Calculated properties

## Hf<sub>2</sub>Co<sub>2</sub>Ag (No. 127)
DFT (PBEsol) results
E<sub>form</sub>: -0.28 eV/atom

## HfZrV2N4 (P3m1)
rev-vdW-DF2 results
DOS within ~0.2 eV of E<sub>F</sub>: 0.561 states/eV per atom
spin polarisation in the vicinity of the Fermi level: 8.60 %
largest on-site spin moment: 0.760 Bohr magnetons

## GaAl4N2P3 (R3m)
PET-OMat-S (machine-learned potential) results
E<sub>form</sub>: -0.53 eV/atom

## MgPb<sub>4</sub>S<sub>3</sub>Se<sub>2</sub> (No. 160)
SCAN+rVV10 results
CBM effective mass: 0.88 m_0

## LaCuZnGe<sub>2</sub> (No. 119)
vdW-DF-C09 results
E<sub>form</sub>: -0.52 eV/atom

## Ru<sub>4</sub>O<sub>5</sub> (No. 63)
PET-OMat-S (machine-learned potential) results
mean atomic volume: 10.7 Å3/atom

## Ca<sub>2</sub>CrSbO<sub>6</sub> (No. 12), parallel spins
DFT (r2SCAN) results
mean atomic volume: 11.6 Å3/atom

## WZnAl<sub>2</sub> (No. 25)
PET-OMAD-S (machine-learned potential) results
K<sub>0</sub>: 136 GPa

## C<sub>13</sub>H<sub>12</sub>N<sub>2</sub>O<sub>2</sub> (No. 2), +2.4% (001) biaxial strain, out-of-plane dimension fixed
rVV10 results
remark: doubtful
CBM effective mass: 8.56 m_0

## Mg<sub>2</sub>AgAu<sub>3</sub>Hg<sub>10</sub> (No. 8)
DFT (r2SCAN) results
mean atomic volume: 23.0 Å3/atom

## zirconium(IV) sulfide (No. 186), (0001) plane strained biaxially by +1%
rev-vdW-DF2 results
calculated lowest direct band-gap energy E<sub>dir</sub>: 1.396 eV

## CoPt<sub>4</sub>Ni<sub>3</sub>Si<sub>4</sub> (No. 6)
DFT (PBEsol) results
E<sub>form</sub>: -0.64 eV/atom

## Ti<sub>4</sub>N (No. 64)
DFT (r2SCAN) results
crystallographic density D<sub>x</sub>: 4.640 g cm⁻³
average nearest-neighbor distance ⟨d<sub>NN</sub>⟩: 2.057 Å
unit-cell parameter a: 5.862 Å
unit-cell edge length b: 10.41 Å
length of lattice vector c: 4.818 Å
average first-shell bond length around the Ti site: 2.055 Å

## CoAuAl (F-43m)
PBEsol+DMFT results
remark: not the ground state
long-time d-shell moment in the paramagnet (maximum over sites): 1.297 Bohr magnetons
largest equal-time local magnetic moment of any d shell: 1.741 Bohr magnetons
quasiparticle mass enhancement factor m*/m<sub>b</sub>: 3.488

## Sc<sub>2</sub>CoSn (No. 123)
DFT (LDA) results
lowest optical-branch frequency at the BZ center (negative for an imaginary mode): 93.18 cm-1

## AlAsSSe<sub>3</sub> (No. 1)
MACE-MPA-0+D3(BJ) (machine-learned potential) results
remark: without LO-TO splitting
maximum zone-center phonon frequency (no LO-TO splitting): 398 cm-1

## Ta<sub>3</sub>NbAl<sub>12</sub> (No. 229)
PBEsol+DMFT results
long-time d-shell moment in the paramagnet (maximum over sites): 0.181 Bohr magnetons
largest equal-time local magnetic moment of any d shell: 1.722 Bohr magnetons
quasiparticle mass enhancement factor m*/m<sub>b</sub>: 1.024

## SrCaTe<sub>4</sub> (No. 125)
PET-OMat-S (machine-learned potential) results
G<sub>H</sub>: 19.88 GPa
Hill Young's modulus E<sub>H</sub>: 49.97 GPa
stiffness matrix element C11: 59.32 GPa
stiffness matrix element C12: 38.02 GPa
stiffness matrix element C13: 16.92 GPa
stiffness matrix element C33: 51.88 GPa

## C2H9N5O7 (P-1)
HLE17 results
calculated band gap: 2.01 eV

## TaPb<sub>2</sub> (No. 70), under uniaxial strain of +1% in the [010] direction
DFT (PBEsol) results
calculated band gap: 0.00 eV

## lead-tin yellow type I (No. 139), at p = 12 GPa
TPSS results
mean atomic volume: 14.1 Å3/atom

## chromium mononitride (No. 187)
DFT (r2SCAN) results
E<sub>form</sub>: -0.47 eV/atom
lab value: CrN (Fm-3m): formation enthalpy -117.2 kJ/mol (298 K)

## WMoS<sub>3</sub>Se, two-dimensional crystal
hybrid DFT (HSE06) results
remark: doubtful
CBM depth below vacuum: 4.13 eV

## BaSb (No. 12)
DFT (r2SCAN) results
mean atomic volume: 40.3 Å3/atom